| compound | symmetry | functional | remark | excess enthalpy over a mechanical mixture of I4/mmm Ni2Al3 and I4/mmm Rh2Al3 [meV atom⁻¹] |
|---|---|---|---|---|
| orthorhombic Ni3RhAl6 | Amm2, No. 38 | DFT (LDA) | doubtful: it includes the strain energy of another functional's geometry | 11.81 |